First-principles data

a-SiO₂ slab with 4.1 surface OH per nm², reaction O-H* + Hf(OiPr)4 → O-Hf(OiPr)3* + iPrOH (Hf(OiPr)4 = tetraisopropoxohafnium), in-plane cell area 1.45 nm² / r2SCAN+rVV10 (remark: one patch of a glass that a learned potential made; the slab has a lower form) / length of the new Hf-O bond in the product 1.96 Å
a-HfO₂ slab with 6.7 surface OH per nm², reaction O-H* + HfCp2Me2 → O-Hf(C5H5)2Me* + CH4 (HfCp2Me2 = bis(cyclopentadienyl)dimethylhafnium), in-plane cell area 1.19 nm² / r2SCAN+rVV10 (remark: one patch of a glass that a learned potential made) / length of the new Hf-O bond in the product 1.93 Å
a-Ta₂O₅ slab with 4.7 surface OH per nm², reaction HfCp(NMe2)3 → Hf(C5H5)(NMe2)2* + NMe2* (HfCp(NMe2)3 = (cyclopentadienyl)tris(dimethylamido)hafnium), in-plane cell area 1.27 nm² / r2SCAN+rVV10 (remark: one patch of a glass that a learned potential made; the slab has a lower form) / length of the new Hf-O bond in the product 2.06 Å / length of the new N-Ta bond in the product 1.98 Å
amorphous WO₃ with an OH density of 4.1 nm⁻², as a model of native W oxide, reaction O-H* + Hf(NEtMe)4 → O-Hf(NEtMe)3* + HNEtMe (Hf(NEtMe)4 = tetrakis(ethylmethylamido)hafnium), in-plane cell area 1.46 nm² / r2SCAN+rVV10 (remark: one patch of a glass that a learned potential made) / length of the new Hf-O bond in the product 2.07 Å